Calculated properties

When substitutional Sn on the In site (Sn_In) (site 2 of 8) in As3 In8 N5 [P3m1] (1 out of 24) is calculated with r²SCAN, the cell length a is 3.830 angstrom, the lattice parameter c is 24.84 angstrom, the average nearest-neighbor distance at the 3-coordinate dopant site is 2.186 angstrom and the ΔV/V (per-atom volumes) is 0.059 %.

We ran GGA-PBEsol on a nanosheet of Mn1 Pt2 Se6 and found that its ionization energy is 5.41 eV.

When As1 B2 Ta3 [P63/mmc] is calculated with r²SCAN, the cell length a is 3.348 angstrom and the lattice parameter c is 17.11 angstrom.

When the (101) surface of Sc5Zn4Al [P4/mmm] (13.0 Å film) is calculated with r²SCAN, the workfunction is 3.63 eV.

We ran HSE on substitutional Co on the Pd site (Co_Pd) (10-fold site) in Ca1 Pd12 [P6/mmm] (1 out of 36) (remark: doubtful: it includes the strain energy of another functional's geometry) and found that its substitution energy is -1.71 eV.

When Ru3Rh3Co2 [R-3m] is calculated with GGA-PBEsol, the cell length a is 2.639 angstrom, the lattice parameter c is 50.96 angstrom, the theoretical density is 11.83 g/cm^3, the average nearest-neighbor distance ⟨d_NN⟩ is 2.577 angstrom and the shortest interatomic contact is 2.555 angstrom.

When the (100) Cs2 Te3 surface [Immm] (d_slab = 4.4 Å) is calculated with HSE, the computed minimum direct band gap is 1.795 eV.

When the (100) N4 W3 Zr3 surface [C2] (d_slab = 3.9 Å) is calculated with MACE-MPA-0 (machine-learned potential), the surface energy σ is 1.70 J/m².

When a (110)-oriented slab of Al1 Nb1 Rh1 Ru1 (~8 Å thick, outermost Al replaced by Ga) is calculated with r²SCAN, the workfunction is 4.38 eV.

We ran SevenNet-l3i5 (machine-learned potential) on Bi1 Sb3 Te6 [Imm2] and found that its volume is 33.1 Å3/atom.

We ran HSE on substitutional Ga on the Mg site (Ga_Mg) (site 3 of 3) in Cd2 Mg3 S8 Zn3 [Pm] (1 out of 6) (remark: doubtful) and found that its computed largest spacing between adjacent energy levels near the Fermi level is 2.084 eV, its M_tot per cell is 0.250 Bohr magnetons and its maximum atom-resolved spin moment is 0.082 Bohr magnetons.

When Cd substituting for Hg in Ag2HgSnSSe3 [Cm] (1 in 4) is calculated with LC-ωPBE, the computed largest spacing between adjacent energy levels near the Fermi level is 5.032 eV and the computed energy gap between occupied and unoccupied states is 5.032 eV.